Computed values

| Formula | System | Method | Remark | avg. ΔBE(Ga 2p) (10 Ga sites, vs. mean Ga BE of the defect-free film) [eV] | Ga 2p BE shift vs. the defect-free film's Ga mean (lowest of 10 Ga sites) [eV] | Highest gallium 2p binding-energy shift among the 10 sites occupied by gallium, with that element's mean in the defect-free film taken as zero [eV] | avg. ΔBE(In 3d) (11 In sites, vs. mean In BE of the defect-free film) [eV] | In 3d BE shift vs. the defect-free film's In mean (lowest of 11 In sites) [eV] | Highest indium 3d binding-energy shift among the 11 sites occupied by indium, with that element's mean in the defect-free film taken as zero [eV] |
|---|---|---|---|---|---|---|---|---|---|
| a-InGaZnO4 (low density, 5.53 g/cc) | metal atom (of those within 4 Å) whose 1s level changes most at interstitial H (charge +1) | r²SCAN ΔSCF | not checked against measurements; a learned potential made the glass; without the cell's charged background, about 0.2 eV higher per unit of positive charge; some sites include a lasting rearrangement of the glass | 0.27 | -0.13 | 0.72 | 0.23 | -0.28 | 0.70 |